{"compound": "dissociative electron capture by gaseous AsH2Cl to give AsH2 + Cl⁻", "method": "CCSD(T)//ωB97X-D3(BJ)", "remark": "not checked against measurements", "0 K thermochemical threshold energy [eV]": -0.45}
{"compound": "the gas-phase dissociative ionization e⁻ + SbOCl3 → SbOCl2 + Cl⁺ + 2 e⁻", "method": "B2GP-PLYP-D3(BJ)//ωB97X-D3(BJ)", "remark": "not checked against measurements", "0 K thermochemical threshold energy [eV]": 15.63}